Relaxed structures from a DFT study of atomic F adsorbed on Al-terminated Al3Ti(110) precovered with 10.7 C per nm²

They can include metastable forms and reference structures, such as a clean host or a free molecule. Learned potentials proposed many of the starting structures, and made any amorphous part.

A slab (Al66C15FTi18), relaxed in rev-vdW-DF2 with the first 48 atoms held:
100
Lattice="10.842 0 0 -2.7105 12.9145 0 0 0 25" pbc="T T F"
Al 1.355 2.152 6
Al 4.066 2.152 6
Al 6.776 2.152 6
Al 9.487 2.152 6
Al -1.355 6.457 6
Al 1.355 6.457 6
Al 4.066 6.457 6
Al 6.776 6.457 6
Al -1.355 10.762 6
Al 1.355 10.762 6
Al 4.066 10.762 6
Al 6.776 10.762 6
Al 0 0 7.355
Ti 2.711 0 7.355
Al 5.421 0 7.355
Ti 8.132 0 7.355
Ti 0 4.305 7.355
Al 2.71 4.305 7.355
Ti 5.421 4.305 7.355
Al 8.132 4.305 7.355
Al 0 8.61 7.355
Ti 2.711 8.61 7.355
Al 5.421 8.61 7.355
Ti 8.131 8.61 7.355
Al 1.355 2.152 8.71
Al 4.066 2.152 8.71
Al 6.776 2.152 8.71
Al 9.487 2.152 8.71
Al -1.355 6.457 8.71
Al 1.355 6.457 8.71
Al 4.066 6.457 8.71
Al 6.776 6.457 8.71
Al -1.355 10.762 8.71
Al 1.355 10.762 8.71
Al 4.066 10.762 8.71
Al 6.776 10.762 8.71
Ti 0 0 10.066
Al 2.711 0 10.066
Ti 5.421 0 10.066
Al 8.132 0 10.066
Al 0 4.305 10.066
Ti 2.71 4.305 10.066
Al 5.421 4.305 10.066
Ti 8.132 4.305 10.066
Ti 0 8.61 10.066
Al 2.711 8.61 10.066
Ti 5.421 8.61 10.066
Al 8.131 8.61 10.066
Al 6.66 2.075 11.307
Al 4.071 2.252 11.32
Al 9.413 6.486 11.342
Al -1.466 10.781 11.316
Al 6.655 10.824 11.321
Al 1.257 10.756 11.387
Al 3.984 10.753 11.393
Al 1.44 2.054 11.495
Al 9.389 2.086 11.509
Al 1.293 6.369 11.519
Al 6.67 6.513 11.527
Al 3.988 6.588 11.545
C 9.466 4.207 11.609
Al 4.841 0.04 12.602
Ti 5.71 4.205 12.73
Al -0.226 8.605 12.719
Al 2.7 4.32 12.848
Ti 8.015 8.921 12.772
Ti 5.011 12.802 12.805
C 3.231 1.258 12.91
Al 7.72 12.817 12.916
Ti 0.041 3.895 13.132
C 9.123 7.216 13.143
Al 5.227 8.699 13.06
Ti 2.55 9.223 13.213
Al 8.344 4.678 13.324
C -1.387 10.326 13.322
Ti -0.429 12.335 13.279
C 9.102 1.359 13.44
C 1.134 5.499 13.536
C 3.818 7.399 13.534
C 4.35 10.576 13.524
C 1.42 11.215 13.545
C 6.662 5.724 13.657
Al 7.371 2.217 13.967
C 4.211 4.061 14.104
C 6.069 0.701 14.198
Al 1.863 1.965 14.193
Al 4.588 2.124 14.208
C 6.777 8.809 14.327
Al 4.823 5.928 14.435
Al -0.403 6.584 14.442
Al 2.191 6.88 14.423
Al 6.208 10.685 14.404
C 0.847 0.25 14.533
C 0.865 8.306 14.455
Al 7.688 7.119 14.584
Al 3.09 11.676 14.591
Al 0.211 10.127 14.794
Al 10.297 1.735 14.957
Al -2.181 11.251 15.115
F 9.058 6.729 15.792

A slab (Al66C15FTi18), relaxed in rev-vdW-DF2 with the first 48 atoms held:
100
Lattice="10.842 0 0 -2.7105 12.9145 0 0 0 25" pbc="T T F"
Al 1.355 2.152 6
Al 4.066 2.152 6
Al 6.776 2.152 6
Al 9.487 2.152 6
Al -1.355 6.457 6
Al 1.355 6.457 6
Al 4.066 6.457 6
Al 6.776 6.457 6
Al -1.355 10.762 6
Al 1.355 10.762 6
Al 4.066 10.762 6
Al 6.776 10.762 6
Al 0 0 7.355
Ti 2.711 0 7.355
Al 5.421 0 7.355
Ti 8.132 0 7.355
Ti 0 4.305 7.355
Al 2.71 4.305 7.355
Ti 5.421 4.305 7.355
Al 8.132 4.305 7.355
Al 0 8.61 7.355
Ti 2.711 8.61 7.355
Al 5.421 8.61 7.355
Ti 8.131 8.61 7.355
Al 1.355 2.152 8.71
Al 4.066 2.152 8.71
Al 6.776 2.152 8.71
Al 9.487 2.152 8.71
Al -1.355 6.457 8.71
Al 1.355 6.457 8.71
Al 4.066 6.457 8.71
Al 6.776 6.457 8.71
Al -1.355 10.762 8.71
Al 1.355 10.762 8.71
Al 4.066 10.762 8.71
Al 6.776 10.762 8.71
Ti 0 0 10.066
Al 2.711 0 10.066
Ti 5.421 0 10.066
Al 8.132 0 10.066
Al 0 4.305 10.066
Ti 2.71 4.305 10.066
Al 5.421 4.305 10.066
Ti 8.132 4.305 10.066
Ti 0 8.61 10.066
Al 2.711 8.61 10.066
Ti 5.421 8.61 10.066
Al 8.131 8.61 10.066
Al -1.417 10.701 11.245
Al 6.66 2.067 11.28
Al 4.035 2.265 11.329
Al 1.339 10.758 11.346
Al 6.732 10.856 11.343
Al 4.071 10.786 11.37
Al 1.341 6.37 11.484
Al 6.677 6.542 11.465
Al 9.426 6.527 11.485
Al 1.43 2.02 11.558
Al 9.372 2.116 11.553
C 9.452 4.263 11.617
Al 4.022 6.644 11.56
Al 4.94 0.195 12.641
Ti 5.675 4.191 12.706
Ti 8.172 8.953 12.812
Ti -0.293 12.384 12.841
Ti 5.097 12.825 12.768
Al 2.769 4.304 12.914
Al -0.082 8.552 12.867
Al 10.513 0.055 13.017
C 3.188 1.361 13.03
Al 5.302 8.784 13.046
Ti 0.084 3.935 13.093
Ti 2.663 9.352 13.247
C -1.293 10.42 13.268
Al 8.281 4.577 13.395
C 1.276 5.583 13.424
C 6.678 5.785 13.434
C 9.292 7.249 13.415
C 1.52 11.35 13.378
C 9.113 1.462 13.537
C 3.895 7.475 13.54
C 4.478 10.738 13.541
Al 7.272 2.197 13.92
C 4.299 4.135 14.171
C 5.983 0.789 14.31
Al 1.641 1.705 14.312
Al 4.466 2.194 14.345
C 6.851 8.905 14.292
Al 4.905 6.006 14.397
Al 2.198 7.003 14.366
Al 6.374 10.791 14.352
Al -0.371 6.127 14.503
Al 7.596 7.129 14.508
C 1.163 8.633 14.464
Al 3.125 11.764 14.583
C 9.739 4.339 14.706
Al 0.332 10.383 14.697
Al -2.011 11.439 14.981
Al 9.848 2.441 15.13
F 9.716 1.729 16.64

A slab (Al66C15FTi18), relaxed in rev-vdW-DF2 with the first 48 atoms held:
100
Lattice="10.842 0 0 -2.7105 12.9145 0 0 0 25" pbc="T T F"
Al 1.355 2.152 6
Al 4.066 2.152 6
Al 6.776 2.152 6
Al 9.487 2.152 6
Al -1.355 6.457 6
Al 1.355 6.457 6
Al 4.066 6.457 6
Al 6.776 6.457 6
Al -1.355 10.762 6
Al 1.355 10.762 6
Al 4.066 10.762 6
Al 6.776 10.762 6
Al 0 0 7.355
Ti 2.711 0 7.355
Al 5.421 0 7.355
Ti 8.132 0 7.355
Ti 0 4.305 7.355
Al 2.71 4.305 7.355
Ti 5.421 4.305 7.355
Al 8.132 4.305 7.355
Al 0 8.61 7.355
Ti 2.711 8.61 7.355
Al 5.421 8.61 7.355
Ti 8.131 8.61 7.355
Al 1.355 2.152 8.71
Al 4.066 2.152 8.71
Al 6.776 2.152 8.71
Al 9.487 2.152 8.71
Al -1.355 6.457 8.71
Al 1.355 6.457 8.71
Al 4.066 6.457 8.71
Al 6.776 6.457 8.71
Al -1.355 10.762 8.71
Al 1.355 10.762 8.71
Al 4.066 10.762 8.71
Al 6.776 10.762 8.71
Ti 0 0 10.066
Al 2.711 0 10.066
Ti 5.421 0 10.066
Al 8.132 0 10.066
Al 0 4.305 10.066
Ti 2.71 4.305 10.066
Al 5.421 4.305 10.066
Ti 8.132 4.305 10.066
Ti 0 8.61 10.066
Al 2.711 8.61 10.066
Ti 5.421 8.61 10.066
Al 8.131 8.61 10.066
Al 6.681 2.059 11.288
Al 4.019 2.251 11.342
Al -1.394 10.695 11.257
Al 1.37 10.753 11.345
Al 6.748 10.833 11.337
Al 4.093 10.781 11.356
Al 1.368 6.416 11.475
Al 6.704 6.536 11.466
Al 9.46 6.536 11.506
Al 9.403 2.11 11.569
C 9.441 4.289 11.591
Al 4.048 6.671 11.574
Al 1.435 1.996 11.68
Al 4.978 0.263 12.676
Ti 5.734 4.167 12.734
Ti 8.23 8.94 12.822
Ti -0.239 12.428 12.789
Ti 5.116 12.811 12.763
Ti 0.153 4.101 12.917
Al 2.837 4.318 12.945
Al -0.026 8.566 12.911
Al 7.834 12.903 12.929
C 3.152 1.422 13.091
Al 5.349 8.796 13.056
Ti 2.725 9.394 13.266
C -1.24 10.401 13.281
C 1.568 11.398 13.344
Al 8.332 4.541 13.423
C 1.358 5.656 13.421
C 6.743 5.776 13.427
C -1.48 7.245 13.455
C 9.145 1.342 13.556
C 3.948 7.494 13.552
C 4.536 10.764 13.552
Al 7.365 2.173 13.999
C 4.368 4.139 14.178
C 6.006 0.825 14.345
C 6.893 8.897 14.292
Al 4.964 6.015 14.386
Al 2.249 7.059 14.396
Al 6.456 10.79 14.367
Al 4.431 2.192 14.492
Al 7.645 7.124 14.521
C 1.241 8.707 14.485
C 9.862 4.269 14.64
Al -0.312 6.099 14.55
Al 3.163 11.791 14.593
Al 1.78 1.401 14.654
Al 0.386 10.449 14.679
Al 10.224 2.366 14.876
Al -1.933 11.532 14.938
F 3.231 1.762 15.822

A slab (Al66C15FTi18), relaxed in rev-vdW-DF2 with the first 48 atoms held:
100
Lattice="10.842 0 0 -2.7105 12.9145 0 0 0 25" pbc="T T F"
Al 1.355 2.152 6
Al 4.066 2.152 6
Al 6.776 2.152 6
Al 9.487 2.152 6
Al -1.355 6.457 6
Al 1.355 6.457 6
Al 4.066 6.457 6
Al 6.776 6.457 6
Al -1.355 10.762 6
Al 1.355 10.762 6
Al 4.066 10.762 6
Al 6.776 10.762 6
Al 0 0 7.355
Ti 2.711 0 7.355
Al 5.421 0 7.355
Ti 8.132 0 7.355
Ti 0 4.305 7.355
Al 2.71 4.305 7.355
Ti 5.421 4.305 7.355
Al 8.132 4.305 7.355
Al 0 8.61 7.355
Ti 2.711 8.61 7.355
Al 5.421 8.61 7.355
Ti 8.131 8.61 7.355
Al 1.355 2.152 8.71
Al 4.066 2.152 8.71
Al 6.776 2.152 8.71
Al 9.487 2.152 8.71
Al -1.355 6.457 8.71
Al 1.355 6.457 8.71
Al 4.066 6.457 8.71
Al 6.776 6.457 8.71
Al -1.355 10.762 8.71
Al 1.355 10.762 8.71
Al 4.066 10.762 8.71
Al 6.776 10.762 8.71
Ti 0 0 10.066
Al 2.711 0 10.066
Ti 5.421 0 10.066
Al 8.132 0 10.066
Al 0 4.305 10.066
Ti 2.71 4.305 10.066
Al 5.421 4.305 10.066
Ti 8.132 4.305 10.066
Ti 0 8.61 10.066
Al 2.711 8.61 10.066
Ti 5.421 8.61 10.066
Al 8.131 8.61 10.066
Al 6.662 2.078 11.277
Al 4.073 2.292 11.289
Al -1.429 10.711 11.33
Al 4.026 10.743 11.352
Al 1.278 10.779 11.421
Al 6.71 10.787 11.351
Al 1.453 2.048 11.502
Al 9.381 2.143 11.488
Al 1.342 6.412 11.485
Al 6.696 6.549 11.458
Al 9.422 6.511 11.516
C 9.461 4.276 11.595
Al 4.028 6.642 11.551
Al 4.816 0.149 12.604
Ti 5.698 4.196 12.695
Al 10.356 0.008 12.831
Ti 8.166 8.889 12.813
Ti 4.926 12.812 12.764
C 3.198 1.365 12.867
Ti 0.208 4.025 12.94
Al 2.861 4.433 12.897
Al -0.081 8.438 12.923
Al 5.367 8.698 12.928
Ti 2.698 9.194 13.147
Ti -0.495 12.457 13.097
C 8.936 1.335 13.379
Al 8.36 4.528 13.402
C 1.32 5.627 13.438
C 6.747 5.716 13.359
C -1.342 10.341 13.374
C 9.286 7.155 13.528
C 4.355 10.63 13.522
C 1.378 11.408 13.485
C 3.949 7.431 13.552
Al 7.252 2.205 13.966
Al 6.294 10.747 14.096
Al 1.872 2.002 14.217
C 4.355 4.143 14.187
C 5.972 0.749 14.255
Al 4.504 2.183 14.305
C 0.747 0.357 14.488
Al 5.026 6.008 14.5
Al 2.258 6.976 14.46
C 1.231 8.612 14.473
Al 3.045 11.719 14.548
Al -0.351 5.97 14.591
Al 7.489 7.066 14.574
Al 10.154 2.095 14.68
C 9.875 4.075 14.652
Al 0.314 10.271 14.668
Al -2.24 11.342 14.972
F -0.793 10.759 16.056
